When Al substituting for Si (site 4 of 5) in GeSi7 (Pmma) (1 in 28) is calculated with r2SCAN (remark: doubtful), the energy of substitution is 0.86 eV.
We ran PBEsol on CoIrTa (10-10) (#194) (film thickness 7.3 Å) and found that its average DOS within approximately ±0.2 eV of the Fermi level is 0.699 states/eV per atom.
We ran PBEsol on AsFLaRh (100) (#129) (film thickness 12.0 Å) and found that its workfunction is 3.66 eV.
We ran r2SCAN on a K_Ba center (5-fold site) in AtBa2FO (#12) (1/12 substitution) and found that its energy of substitution is 4.04 eV.
We ran PBEsol on AgInPd2Sc4 (10-10) (#166) (film thickness 5.5 Å) and found that its E_surf is 1.39 J m⁻².
When AlGaMgSe2Te2 (#5) is calculated with HSE06, the G_H is 18.57 GPa, the polycrystalline Young's modulus (Hill) is 47.84 GPa, the enthalpy of mixing ΔH_mix from the C2 end members MgGa2Se2Te2 and MgAl2Se2Te2 is 0.756 meV per atom, the ν (Hill average) is 0.288, the v_L (polycrystal) is 3.783 km s⁻¹ and the S-wave velocity of the polycrystalline material is 2.063 km s⁻¹.
We ran r2SCAN on TaRu2In (P4/mmm) and found that its lattice parameter a is 3.182 Å, its unit cell dimension c is 6.354 Å, its ρ is 12.85 g/cm³, its average nearest-neighbor distance is 2.725 Å and its shortest interatomic contact is 2.695 Å.
When the (001) surface of Pd5Au2Zn2 (C2/m) (11.3 Å film) is calculated with r2SCAN+SOC, the average DOS within approximately ±0.2 eV of the Fermi level is 0.541 states/eV per atom.
When an ultrathin sheet of ordered GaTe0.5Se0.5 (#186) (1-layer) is calculated with r2SCAN, the hole eff. mass (directional harmonic avg.) is 0.205 m0.
We ran r2SCAN+SOC on a Tl_Cs center in CsF7HI (#2) (1/4 substitution) (remark: doubtful: it includes the strain energy of another functional's geometry) and found that its energy of substitution is 2.83 eV.
When HfNi2Si2 (100) (#129) (film thickness 5.5 Å) is calculated with LDA (remark: doubtful: it includes the strain energy of another functional's geometry), the E_surf is 2.45 J m⁻².
When Cu2PdSn2 (#187) is calculated with PBEsol, the mean atomic volume is 17.7 Å³ per atom.
When BaGePd (110) (#198) (film thickness 14.3 Å) is calculated with HSE06, the calculated VBM–CBM gap is 0.00 eV.
When Ba2O2RuSe2 (010) (#12) (film thickness 10.0 Å) is calculated with r2SCAN (remark: doubtful: the gap is so narrow that the bands may be crossed or inverted), the calculated VBM–CBM gap is 0.14 eV.
When Ag2AlBSe4 (100) (#82) (film thickness 8.6 Å) is calculated with mBEEF (remark: doubtful: it includes the strain energy of another functional's geometry), the E_surf is 0.58 J m⁻².
When AlCuGa (#129) is calculated with r2SCAN+D3(BJ), the mean atomic volume is 15.4 Å³ per atom.
When the (110) surface of ZrCuGa (F-43m) (12.5 Å film) is calculated with LDA, the average DOS within approximately ±0.2 eV of the Fermi level is 0.479 states/eV per atom.
We ran PBEsol on Sn2YZn2 (001) (#63) (film thickness 8.6 Å) and found that its average nearest-neighbor distance is 2.783 Å, its film thickness t from the outermost nuclear positions is 6.854 Å and its shortest interatomic contact is 2.511 Å.
When a Se_S center (site 2 of 3) in S5SiY6 (#12) (Se doping level: 5%) is calculated with rev-vdW-DF2, the average DOS within approximately ±0.4 eV of the Fermi level is 0.386 states/eV per atom.
When CuGaLa (10-10) (#189) (film thickness 18.2 Å) is calculated with optB86b-vdW (remark: doubtful: it includes the strain energy of another functional's geometry), the E_surf is 1.23 J m⁻².
When a V_In[0] center (site 2 of 2) in Al2AsIn2P3 (#156) (32-atom host supercell) is calculated with PBEsol, the max. atomic spin moment m_s is 0.327 μB.
When Al2Ge2O7 (#15) is calculated with PBEsol, the formation energy from the elements is -2.36 eV/atom.
When a S_P[0] center in PS3Tl (#71) (40-atom host supercell) is calculated with PBEsol, the net μ_spin per cell is 1 μB and the max. atomic spin moment m_s is 0.164 μB.
When a Fe_Ni[0] center (next to 4 B, 1 Fe and 10 Ni) in B2FeNi3 (#5) (36-atom host supercell, chemical potentials taken from the elemental phases) is calculated with HSE06 (remark: doubtful: it includes the strain energy of another functional's geometry), the formation enthalpy is 0.34 eV.